First-principles data

Formula & Space group & Method & Mean atomic volume [Å3/atom] \\
\hline
YAu3As2 & C2/m, monoclinic & PBEsol & 20.0 \\